At the ωB97X-D3(BJ) level, the reactant complex of the gas-phase ligand exchange Cu(dmap)2 + BCl3 → Cu(dmap)Cl + BCl2OCH(CH2N(CH3)2)(CH3) (doublet; dmap: 1-dimethylamino-2-propoxide) shows a Cu-O internuclear distance for the bond broken in going from reactants to products of 2.05 angstrom, a Mayer bond order of the reaction's scissile Cu–O bond of 0.76, a B-Cl internuclear distance for the bond broken in going from reactants to products of 1.90 angstrom, a Mayer bond order of the reaction's scissile B–Cl bond of 0.97, a Cu–Cl separation for the bond created by the reaction of 2.70 angstrom and a bond order (Mayer) of the Cu–Cl bond formed on going from reactants to products of 0.24. At the ωB97X-D3(BJ) level, the transition state of the gas-phase ligand exchange Cu(P(CH3)3)(acac) + SiH3N(CH3)2 → Cu(N(CH3)2)(P(CH3)3) + SiH3OC(CH3)(CHC(CH3)(O)) (singlet path; acac: acetylacetonate) shows a length of the breaking Cu–O bond of 1.99 angstrom, a Mayer bond order for the Cu-O bond being cleaved of 0.42, a length of the breaking Si–N bond of 1.77 angstrom, a Mayer bond order for the Si-N bond being cleaved of 1.01, a Cu···N separation in the nascent bond of 3.02 angstrom and a Mayer bond order of the forming Cu-N bond of 0.00.